DFT results

IrSb (space group P63/mmc) by r²SCAN+rVV10 => ΔHf -0.2 eV per atom
(111) Nb5Si3 surface (space group I4/mcm) by r²SCAN => WF 4.1 eV
fluorite-type PtGa2 by r²SCAN => Λ at κ_cum/κL = 0.5 (r2SCAN phonon BTE, 300 K) 16.1 nm, relative weight of four-phonon processes in the scattering of heat-conducting phonons at room temperature (r2SCAN Boltzmann transport) 12.6 %
Na2MnS2 (space group Ibam) by r²SCAN+rVV10 => density 2.64 g cm⁻³, E_hull (compound itself excluded from the hull) -13 meV per atom, cohesion energy 3.64 eV per atom
Ba3Cu3Si2 (space group R-3m) by PBEsol => electrical resistivity of a square nanowire 8 nm wide at room temperature 82.7 μΩ·cm
(211) Zr2Co6C surface (space group Fm-3m) by r²SCAN => WF 4.0 eV
stannite CuZn2InS4 (space group I-42m) by r²SCAN => lattice contribution to the thermal conductivity at room temperature, maximized over direction (Boltzmann equation, r2SCAN functional) 13.61 W m-1 K-1
ordered CdTe0.2S0.8 (space group I-4) by HSE06 => cell volume per atom 27 Å^3/atom
CdBeSe2 (space group I-42d) by r²SCAN => density 5.23 g cm⁻³, E_hull (compound itself excluded from the hull) 29 meV per atom, cohesion energy 3.30 eV per atom
NaMn3S6 (space group P-3m1) by r²SCAN => cell volume per atom 19 Å^3/atom
zinc blende AlN by r²SCAN+rVV10 => bulk modulus K 212 GPa; vs lab value: AlN (P63mc): bulk modulus 205 GPa
AlZr4N3 (space group P63/mmc) by r²SCAN => calculated energy gap 0.0 eV
CaAu6Si2 (space group R-3m) by r²SCAN, with independent particles => k_film(193 nm) 1.55, index of refraction of the film at 193 nm 1.39
Sr4Cu2O7 (space group P21/c) by derived from AMSET without the carriers' screening of phonons (r²SCAN's bands fitted to HSE06's, with spin-orbit coupling), and from the phonons' Boltzmann equation (r²SCAN+U) => dimensionless figure of merit at room temperature, optimised over hole concentration, using the computed phonon thermal conductivity 0.0211
SrNbO3 (space group Pnma) by r²SCAN, with independent particles => k_film(248 nm) 0.33, index of refraction of the film at 248 nm 2.62
TcNi2 (space group Immm) by r²SCAN => density 10.25 g cm⁻³, E_hull (compound itself excluded from the hull) 70 meV per atom, cohesion energy 5.17 eV per atom, DOS(EF) 0.71 per eV per atom